DFT results

ωB97X-D3(BJ) predicts that the transition state of the gas-phase addition MoO2Cl2 + HI → MoO(OH)Cl2I (singlet path) has a d(H–I) of the breaking bond of 1.91 angstrom, a Mayer bond order for the H-I bond being cleaved of 0.49, a forming Mo–I bond length of 3.15 angstrom, a forming-bond Mo-I Mayer BO of 0.52, a forming H–O bond length of 1.20 angstrom and a forming-bond H-O Mayer BO of 0.44.